| Crystal | Symmetry | Case | Functional | Remark | Result |
|---|---|---|---|---|---|
| B-Nb2O5 | C2/c | Cu_{Nb} defect | DD-RSH-CAM | this charge state isn't settled | distance from the Cu atom to its nearest neighbour, O (charge +4) 1.92 Å; displacement of the Cu atom from the lattice site (charge +4) 0.43 Å |
| amorphous In-Ga-Zn oxide (In:Ga:Zn = 5:1:6) | - | O atom (neighbours Ga at 1.86 Å (which has 3 O), Zn at 1.96 Å (4 O), Zn at 2.02 Å (5 O), Zn at 2.03 Å (5 O); 2.9 Å from the defect) at an O vacancy (charge 0; the missing O was bonded to 1 In, 1 Ga and 2 Zn; nearest metals Ga at 1.4 Å, Zn at 1.6 Å, Zn at 1.7 Å, In at 2.7 Å and Zn at 3.3 Å), 1 eV broadening, energy scale calibrated to ZnO's measured peak | r²SCAN with a full core hole | not checked against measurements; a learned potential made the glass | peak cross-section of the O K-edge absorption (the only peak) 1.22 Mb |
| near-interface V_S–F defect in an a-HfO2/ML WS2 stack | - | z = 1.5 Å into the WS2 monolayer, with z = 0 at interface 1 | r²SCAN+rVV10 | one site in one model; includes a wider rearrangement of the stack; its depth differs with its charge; the same calculation in HSE06 missed its lab check | transition level above valence band of monolayer WS2 (0/-2) 1.55 eV |
| gas-phase oxidative addition Rh(MeCp) + SiHCl3 → RhH(SiCl3)(MeCp) | - | - | r²SCAN-D4 on a saddle from the learned potential OrbMol-v2 | not checked against measurements; DFT didn't confirm this saddle | transition-state electronic energy relative to the separated reactants (triplet path, step 2 of 2) -182.8 kJ/mol |
| bare Ru(0001) surface | - | band of the antisymmetric C-H stretch of CH3 bonded to Al (2 modes per cell) at the reacting site after the step AlMe2(OiPr) → AlMe(OiPr)* + Me*, cell area 1.0 nm² | GGA-PBEsol | not checked against measurements; the product may have lower forms | infrared intensity (per cell, field normal to the surface) 0.7 km/mol |
| Ga dangling bond (backed by two As and one O) with Si in place of the Ga near the interface of Al2O3 on Ga-terminated GaAs(001) | - | site in GaAs, distance to interface 2 = 0.5 Å, lower (001) face terminated by cations, next to Al2O3 | HSE06 hybrid DFT | one site in one model; this method missed its lab check | isotropic Si-29 hyperfine coupling of the atom with the most spin (charge state -1) -58.1 MHz |
| cubic GaAs | - | Mg_{Ga}-V_{As}, ground-state configuration in each charge state | HSE06 hybrid DFT | the spin is unsure | change in formation energy at a hydrostatic volume change of -1.5% (charge -2, Fermi level at the valence band top) -142 meV; change in formation energy at a hydrostatic volume change of +1.5% (charge -2, Fermi level at the valence band top) 120 meV; change in formation energy at -2% biaxial strain in the (001) plane in the most favourable orientation (charge -2, Fermi level at the valence band top) -709 meV; change in formation energy at +2% biaxial strain in the (001) plane in the most favourable orientation (charge -2, Fermi level at the valence band top) -250 meV; change in formation energy at -1% strain under uniaxial stress along [110] in the most favourable orientation (charge -2, Fermi level at the valence band top) -267 meV; change in formation energy at +1% strain under uniaxial stress along [110] in the most favourable orientation (charge -2, Fermi level at the valence band top) -88 meV |
| F on N's site with added H near the interface of Al2O3 on GaN(0001) | - | 0.4 Å into the GaN from interface 1, the Ga face, (0001), of GaN against Al2O3 | r2SCAN meta-GGA | one site in one model; shallow levels aren't counted | stable charge with the Fermi level at the VBM of GaN 3 e; stable charge with the Fermi level at the CBM of GaN 1 e |